First-principles data

Compound	Case	Method	Remark	Result
near-interfacial H_i defect in an a-Y2O3/a-SiO2 stack	distance to interface 1 = 3.8 Å, in a-Y2O3, CN(O) = 1 at q = +2, CN(Y) = 3 at q = -1	HSE06	one site in one model; a charge may be bound only by the small cell; its depth differs with its charge	net spin magnetic moment in charge state +2 1 μB; nearest-neighbor distance of the H atom, to O, charge state +2 0.971 Å; Q(H) from IAO analysis, charge state +2 0.36 e; highest Hirshfeld atomic spin density, on O, q = +2 0.54 μB
•N≡Al3 dangling bond with an added F, near the interface of Al2O3 on Al0.25Ga0.75N(0001)	d = 1.3 Å into Al0.25Ga0.75N, interface 2: N-polar Al0.25Ga0.75N(000-1)/Al2O3	HSE06	one site in one model; the passivant doesn't stay bonded at the defect; the defect moves or rebonds away from this site	net spin magnetic moment in charge state -2 0.00 μB; nearest-neighbor distance of the F atom, to Al, charge state -2 1.945 Å; Q(F) from IAO analysis, charge state -2 -0.51 e
Zn_Si defect near the interface between amorphous SiO2 and the amorphous InGaZnO4 beneath it	at a depth of 1.1 Å in amorphous SiO2 from interface 1, 4-fold coordinated by O	HSE06	one site in one model	net spin magnetic moment in charge state 0 0.00 μB; nearest-neighbor distance of the Zn atom, to O, charge state 0 1.847 Å; Q(Zn) from IAO analysis, charge state 0 1.52 e
regular Ge-Ge bond with added NH near the interface of nitrided GeO2 on Ge(001)	located in Ge, interface 2 at a distance of 1.1 Å	HSE06	one site in one model; the defect moves or rebonds away from this site	net spin magnetic moment in charge state 0 0.00 μB
near-interfacial In_i defect in an a-Al2O3/a-InGa3Zn2O8 stack	located 1.7 Å inside the amorphous InGa3Zn2O8 layer from interface 1, coordinated by 5 O at charge +3 and by 3 O + 1 Zn at charge +1	HSE06	one site in one model	net spin magnetic moment in charge state +1 0.00 μB; nearest-neighbor distance of the In atom, to O, charge state +1 2.136 Å; Q(In) from IAO analysis, charge state +1 0.45 e
Si vacancy with added H near the interface of SiO2 on 4H-SiC(11-20)	Δz = 2.3 Å into 4H-SiC from interface 1	HSE06	one site in one model; the passivant doesn't stay bonded at the defect; the defect moves or rebonds away from this site; its rebonding leaves an atom further out short of a bond; its depth differs with its charge	net spin magnetic moment in charge state +1 0.00 μB; nearest-neighbor distance of the H atom, to O, charge state +1 0.970 Å; Q(H) from IAO analysis, charge state +1 0.39 e
a Si dangling bond (backed by two Si and one O) with P in place of the Si near the interface of HfSiO4 on Si(001)	0.7 Å into the Si from interface 1, the upper (001) face of Si against HfSiO4	HSE06	one site in one model	net spin magnetic moment in charge state -1 1 μB; nearest-neighbor distance of the P atom, to Si, charge state -1 2.239 Å; Q(P) from IAO analysis, charge state -1 -0.14 e; highest Hirshfeld atomic spin density, on P, q = -1 0.61 μB
Ga on Si's site near the interface of SiO2 on the polar faces of GaN	2.0 Å into the amorphous SiO2 from interface 2, the N face, (000-1), of GaN against SiO2, at a site bonded to 1 N + 3 O	HSE06	one site in one model	net spin magnetic moment in charge state 0 1 μB; nearest-neighbor distance of the Ga atom, to O, charge state 0 1.763 Å; Q(Ga) from IAO analysis, charge state 0 1.18 e; highest Hirshfeld atomic spin density, on N, q = 0 0.73 μB
S-on-O substitution near the interface between an amorphous HfO2 overlayer and a MoS2 monolayer	at a depth of 0.9 Å in amorphous HfO2 from interface 2, 3-fold coordinated by Hf	HSE06+D3(BJ)	one site in one model	net spin magnetic moment in charge state +1 1 μB; nearest-neighbor distance of the S atom, to S, charge state +1 2.425 Å; Q(S) from IAO analysis, charge state +1 -0.44 e; highest Hirshfeld atomic spin density, on S, q = +1 0.41 μB
Mg on Ga's site with added H near the interface of pseudomorphic Al0.25Ga0.75N on GaN(0001)	4.0 Å into the Al0.25Ga0.75N from interface 1, the Ga face, (0001), of GaN against Al0.25Ga0.75N	HSE06	one site in one model	net spin magnetic moment in charge state 0 0.00 μB
near-interface Si vacancy in SiO2/Si(111)	0.7 Å on the Si side of interface 2, site with 1 O and 3 Si bonded neighbours	HSE06	one site in one model	net spin magnetic moment in charge state +1 1 μB; shortest O-Si internuclear distance across the vacancy with the defect in charge state +1 1.71 Å; highest Hirshfeld atomic spin density, on Si, q = +1 0.37 μB
an O vacancy near the interface of Al2O3 on Si(001)	5.3 Å into the amorphous Al2O3 from interface 2, the lower (001) face of Si against Al2O3, at a site bonded to 3 Al	HSE06	one site in one model	net spin magnetic moment in charge state +1 1 μB; minimum aluminum–aluminum separation across the vacancy in the +1 charge state 3.35 Å; highest Hirshfeld atomic spin density, on Al, q = +1 0.58 μB
O vacancy with 2 Al substituting for 2 adjacent Hf near the monoclinic HfO2(001)/amorphous SiO2 interface	located in the monoclinic-phase HfO2, 0.2 Å off interface #1	HSE06	one site in one model	net spin magnetic moment in charge state -2 0.00 μB
near-interface V_O–F complex for SiO2 on strain-relaxed Si0.5Ge0.5(001)	distance from interface 1 into the amorphous SiO2: 0.0 Å	HSE06	one site in one model; its depth differs with its charge	net spin magnetic moment in charge state -1 0.00 μB; nearest-neighbor distance of the F atom, to Si, charge state -1 1.604 Å; Q(F) from IAO analysis, charge state -1 -0.56 e
a Ga vacancy near the interface of HfO2 on GaN(0001)	3.5 Å into the GaN from interface 1, the Ga face, (0001), of GaN against HfO2, at a site bonded to 4 N	HSE06	one site in one model	net spin magnetic moment in charge state +1 0.00 μB; minimum nitrogen–nitrogen separation across the vacancy in the +1 charge state 1.24 Å; highest Hirshfeld atomic spin density, on N, q = +1 -0.12 μB
interstitial H near the interface of orthorhombic Hf0.5Zr0.5O2(100) on amorphous Al2O3	2.1 Å into the amorphous Al2O3 from interface 2, bonded to 1 O at charge +1, bonded to 1 Al at charge -1	HSE06	one site in one model	net spin magnetic moment in charge state -1 0.00 μB; nearest-neighbor distance of the H atom, to Al, charge state -1 1.704 Å; Q(H) from IAO analysis, charge state -1 -0.30 e
vanadium on In's site in free-standing monolayer InSe	-	HSE06	such sites, shapes and spins missed their lab check	spin magnetic moment per supercell, charge state -1 3 μB; d_NN(V–Se), q = -1 2.56 Å; Bader charge of the V atom in charge state -1 1.14 e
interstitial N atom in the vicinity of the SiO2/Si3N4 interface	1.7 Å deep in the amorphous SiO2 measured from interface #1, number of Si bonds 3 for charge +1 e and 2 for charge -3 e	HSE06	one site in one model; its depth differs with its charge	net spin magnetic moment in charge state -1 0.00 μB; nearest-neighbor distance of the N atom, to O, charge state -1 1.477 Å; Q(N) from IAO analysis, charge state -1 -0.70 e
tin on the gallium site with added hydrogen near the interface of a-HfO2 on a-InGa3Zn2O8	distance from interface 1 into the amorphous InGa3Zn2O8: 1.2 Å	HSE06	one site in one model	net spin magnetic moment in charge state +2 0.00 μB
In adatom on freestanding monolayer 1T-PtS2	-	HSE06	such sites, shapes and spins missed their lab check	spin magnetic moment per supercell, charge state +1 0.0 μB; d_NN(In–S), q = +1 3.10 Å; z(In) − z(outer atomic plane), charge state q = +1 2.34 Å; Bader charge of the In atom in charge state +1 0.80 e; spin magnetic moment per supercell, charge state 0 1 μB; d_NN(In–S), q = 0 2.84 Å
Mo-substitutional Mg in freestanding ML 2H-MoSe2	-	HSE06	the spin is unsure; such sites, shapes and spins missed their lab check	spin magnetic moment per supercell, charge state 0 2 μB; spin magnetic moment per supercell, charge state -1 3 μB
Mg_Al defect near the interface between amorphous Al2O3 and the amorphous InGaZnO4 beneath it	at a depth of 0.5 Å in amorphous Al2O3 from interface 2, 4-fold coordinated by O	HSE06	one site in one model	net spin magnetic moment in charge state -1 0.00 μB; nearest-neighbor distance of the Mg atom, to O, charge state -1 1.868 Å; Q(Mg) from IAO analysis, charge state -1 1.68 e
complex of one oxygen vacancy and 2 hydrogen atoms near the interface of Al2O3 on GaN(0001)	2.7 Å inside the a-Al2O3 layer, measured from interface 1 with the Ga-face (0001) of GaN	HSE06	one site in one model; the passivant doesn't stay bonded at the defect	net spin magnetic moment in charge state +4 0.00 μB
an N vacancy with added H and F near the interface of Si3N4 on the polar faces of GaN	1.2 Å into the amorphous Si3N4 from interface 1, the Ga face, (0001), of GaN against Si3N4	HSE06	one site in one model	net spin magnetic moment in charge state 0 1 μB; highest Hirshfeld atomic spin density, on Ga, q = 0 0.23 μB